Calculated properties

- ZrInSn2 [P4/mmm]: r2SCAN mean Bader basin volume (Zr) 17.4 Å³, mean Bader basin volume (In) 23.0 Å³, mean Bader basin volume (Sn) 27.2 Å³
- Fe2TaIn [#225]: r2SCAN mean Bader basin volume (Fe) 13.7 Å³, mean Bader basin volume (Ta) 15.9 Å³, mean Bader basin volume (In) 16.7 Å³
- Co2Sb3Te [#6]: r2SCAN mean Bader basin volume (Co) 13.2 Å³, mean Bader basin volume (Sb) 23.8 Å³, mean Bader basin volume (Te) 25.6 Å³
- KAsClF3 [#2]: r2SCAN mean Bader basin volume (K) 20.1 Å³, mean Bader basin volume (As) 14.9 Å³, mean Bader basin volume (Cl) 33.1 Å³, mean Bader basin volume (F) 15.3 Å³
- NbVCTe2 [#156]: r2SCAN+rVV10 mean Bader basin volume (Nb) 12.7 Å³, mean Bader basin volume (V) 9.4 Å³, mean Bader basin volume (C) 12.4 Å³, mean Bader basin volume (Te) 29.3 Å³
- MoNiAs2 [#194]: r2SCAN mean Bader basin volume (Mo) 15.1 Å³, mean Bader basin volume (Ni) 10.8 Å³, mean Bader basin volume (As) 17.4 Å³
- Ba2ZnGe3 [#69]: r2SCAN mean Bader basin volume (Ba) 28.8 Å³, mean Bader basin volume (Zn) 21.2 Å³, mean Bader basin volume (Ge) 28.5 Å³
- NaTl2PaTe4 [#10]: r2SCAN+rVV10 mean Bader basin volume (Na) 9.8 Å³, mean Bader basin volume (Tl) 32.3 Å³, mean Bader basin volume (Pa) 22.7 Å³, mean Bader basin volume (Te) 44.4 Å³
- Cs2I3O8(IO3) [#173]: r2SCAN mean Bader basin volume (Cs) 37.2 Å³, mean Bader basin volume (I) 15.8 Å³, mean Bader basin volume (O) 16.6 Å³
- La2Pd2AsP [P-6m2]: r2SCAN mean Bader basin volume (La) 21.1 Å³, mean Bader basin volume (Pd) 21.1 Å³, mean Bader basin volume (As) 23.6 Å³, mean Bader basin volume (P) 22.8 Å³
- Sr4Cu3Al [Pmm2]: r2SCAN mean Bader basin volume (Sr) 24.3 Å³, mean Bader basin volume (Cu) 35.0 Å³, mean Bader basin volume (Al) 35.0 Å³
- Mg4Au2In5 [#10]: r2SCAN mean Bader basin volume (Mg) 6.7 Å³, mean Bader basin volume (Au) 30.3 Å³, mean Bader basin volume (In) 30.3 Å³
- CaZn3Sb3 [#176]: r2SCAN+rVV10 mean Bader basin volume (Ca) 15.6 Å³, mean Bader basin volume (Zn) 18.1 Å³, mean Bader basin volume (Sb) 38.6 Å³
- La4Ga2O [#139]: r2SCAN mean Bader basin volume (La) 26.0 Å³, mean Bader basin volume (Ga) 38.7 Å³, mean Bader basin volume (O) 13.2 Å³
- La2Rh2Ga [#15]: r2SCAN mean Bader basin volume (La) 22.3 Å³, mean Bader basin volume (Rh) 22.9 Å³, mean Bader basin volume (Ga) 19.8 Å³
- Y2Pt2Al [#71]: r2SCAN mean Bader basin volume (Y) 15.7 Å³, mean Bader basin volume (Pt) 29.8 Å³, mean Bader basin volume (Al) 12.9 Å³
- C6H10N2O4 [#72]: r2SCAN+rVV10 mean Bader basin volume (C) 8.4 Å³, mean Bader basin volume (H) 3.0 Å³, mean Bader basin volume (O) 15.2 Å³, mean Bader basin volume (N) 14.4 Å³
- Rb3Ce2PaSe6 [#12]: r2SCAN+rVV10 mean Bader basin volume (Rb) 28.8 Å³, mean Bader basin volume (Ce) 22.2 Å³, mean Bader basin volume (Pa) 22.8 Å³, mean Bader basin volume (Se) 39.4 Å³
- Ca3Ga2O6 [#139]: r2SCAN mean Bader basin volume (Ca) 11.8 Å³, mean Bader basin volume (Ga) 7.8 Å³, mean Bader basin volume (O) 13.9 Å³
- ErBiW2O9 [#62]: r2SCAN mean Bader basin volume (Er) 12.6 Å³, mean Bader basin volume (Bi) 19.8 Å³, mean Bader basin volume (W) 9.5 Å³, mean Bader basin volume (O) 13.9 Å³
- TbFe5P3 [#62]: r2SCAN mean Bader basin volume (Tb) 14.9 Å³, mean Bader basin volume (Fe) 11.0 Å³, mean Bader basin volume (P) 16.7 Å³
- CsK2AuO2 [Pnma]: r2SCAN mean Bader basin volume (Cs) 35.5 Å³, mean Bader basin volume (K) 20.2 Å³, mean Bader basin volume (Au) 32.6 Å³, mean Bader basin volume (O) 17.2 Å³
- BaYS2 [#160]: r2SCAN+rVV10 mean Bader basin volume (Ba) 27.9 Å³, mean Bader basin volume (Y) 15.3 Å³, mean Bader basin volume (S) 30.0 Å³
- Ac3Cu2CoO9 [#164]: r2SCAN+U mean Bader basin volume (Cu) 7.3 Å³, mean Bader basin volume (Co) 7.0 Å³, mean Bader basin volume (Ac) 19.4 Å³, mean Bader basin volume (O) 11.1 Å³